DFT results

DFT-PBEsol predicts that Mg$_2$ZnO$_3$ [P$\bar{3}$m1] (under +3% of biaxial strain in the (0001) plane ({111} on the underlying cubic axes)) has a computed maximum gap around the Fermi energy of 2.843 eV and a computed energy gap between occupied and unoccupied states of 2.843 eV.

revPBE predicts that Cl$_\text{O}$ in calcite LuBO$_3$ (16.7% Cl) has a computed maximum gap around the Fermi energy of 2.585 eV and a computed energy gap between occupied and unoccupied states of 0.773 eV.

PBEsol0 gives Mg$_2$Pd$_3$O$_8$ [P6$_3$mc] a computed maximum gap around the Fermi energy of 3.241 eV and a computed energy gap between occupied and unoccupied states of 3.241 eV.

DFT-PBE gives neutral F$_\text{i}$ in CoF$_2$ [P4$_2$/mnm] (24-atom cell) a computed maximum gap around the Fermi energy of 0.218 eV and a computed energy gap between occupied and unoccupied states of 0.000 eV.